Simulation summary

intermetallic ScRh6Ga5 [Cmmm, orthorhombic], (010) surface, thickness t = 12.8 Å by r2SCAN+SOC → calculated VBM–CBM gap 0.0 eV
intermetallic MoCo2Ni [I-4m2, tetragonal], Fe substitutional on Mo, 1/9 substitution by DFT (PBEsol) → a 3.528 Å, unit-cell parameter c 7.223 Å, avg. dopant–NN distance (12 neighbors) 2.491 Å, relative change in mean atomic volume -0.539 %
AgBi2SbTe4 [I4/mmm] by HSE06 hybrid DFT → volume per atom 31 Å³ per atom
intermetallic Pd3PtAu2Zn2 [I4mm, tetragonal] by PET-OMat-S (machine-learned potential) → formation energy per atom -0.4 eV per atom